Calculated properties

Task: estimate the transition-state theory on HSE06-D3(BJ)//r2SCAN+rVV10 with a ωB97M-V cluster correction result for the etch step (*N)2(*NH)SnF + H2O(g) → (*N)2SnF(OH)···*NH2 (H2O adding across the Sn-N back bond (to *NH); Sn in place of the reacting Si atom) on β-Si3N4(0001) with NH2 and NH coverages of 6.0 and 6.0 nm⁻² (simulation cell of 1.50 nm²) (remark: r2SCAN+rVV10 missed its lab check on barriers).
Answer: log base 10 of the number of barrier crossings per second per open site from the gas at 25 °C and 1 Torr -2.4, log base 10 of the number of barrier crossings per second per open site from the gas at 250 °C and 1 Torr -0.7, log base 10 of the number of barrier crossings per second per open site from the gas at 600 °C and 1 Torr 0.3, common logarithm of the rate coefficient in s⁻¹ for crossing the barrier from the adsorbed state at 25 °C 2.6, common logarithm of the rate coefficient in s⁻¹ for crossing the barrier from the adsorbed state at 250 °C 7.2 and common logarithm of the rate coefficient in s⁻¹ for crossing the barrier from the adsorbed state at 600 °C 9.7